Crystal & Symmetry & System & Theory & Remark & Result \\
\hline
tetragonal Al$_{2}$PdV & P4/mmm & - & DFT-PBEsol & - & lowest optical phonon at the zone centre (negative if imaginary) 140.1 cm⁻¹; resistivity from phonons at 300 K (in the basal plane) 18.19 μΩ cm; resistivity from phonons at 300 K (along c) 14.52 μΩ cm; electron-phonon coupling constant λ 0.228; electrons' mean free path at 300 K 7.579 nm \\
In3AlP4 & Pm & - & DFT-PBEsol & - & lowest optical phonon at the zone centre (negative if imaginary) 51.23 cm⁻¹ \\
Cs$_2$SF$_4$Cl$_2$ & No. 87 & - & DFT-PBEsol & - & lowest optical phonon at the zone centre (negative if imaginary) 11.52 cm⁻¹; mean electronic relative permittivity 2.526; long-wavelength refractive index (mean over directions) 1.589; birefringence (extraordinary less ordinary index) 0.192 \\
ordered Sn$_{0.5}$Ge$_{0.25}$Si$_{0.25}$ & No. 42 & - & PET-MAD-S 1.6 (machine-learned potential) & - & lowest optical phonon at the zone centre (negative if imaginary) 70.25 cm⁻¹ \\
YTi$_2$Mn$_3$ & No. 123 & constrained to the YTi$_2$Ru$_3$ lattice & DFT-r2SCAN & doubtful & lowest optical phonon at the zone centre (negative if imaginary) 78.85 cm⁻¹ \\
nitrogen & No. 2 & under 2 GPa pressure & PET-MAD-S 1.6+D3(BJ) (machine-learned potential) & doubtful: it relaxed to a cell whose proportions differ from the given one's by over 8% & lowest optical phonon at the zone centre (negative if imaginary) 92.36 cm⁻¹ \\
CsTlGeCl$_5$Br & No. 44 & - & DFT-r2SCAN & - & lowest optical phonon at the zone centre (negative if imaginary) 12.27 cm⁻¹; mean electronic relative permittivity 3.296; long-wavelength refractive index (mean over directions) 1.815 \\
ordered HfS$_{0.5}$Se$_{1.5}$ & No. 164 & - & r2SCAN+rVV10 & - & lowest optical phonon at the zone centre (negative if imaginary) 58.11 cm⁻¹ \\
Ti4Fe & I4/m & - & MACE-MPA-0 (machine-learned potential) & - & lowest optical phonon at the zone centre (negative if imaginary) 82.64 cm⁻¹ \\
K$_2$ZnPbO$_4$ & No. 10 & - & DFT-PBEsol & - & lowest optical phonon at the zone centre (negative if imaginary) 86.36 cm⁻¹ \\
Cs$_2$RbAsF$_6$ & No. 225 & - & DFT-PBEsol & - & lowest optical phonon at the zone centre (negative if imaginary) -55.11 cm⁻¹; mean electronic relative permittivity 2.511; long-wavelength refractive index (mean over directions) 1.585; birefringence (extraordinary less ordinary index) 0.000 \\
La$_3$AlS & No. 221 & - & optB88-vdW & - & lowest optical phonon at the zone centre (negative if imaginary) -36.72 cm⁻¹ \\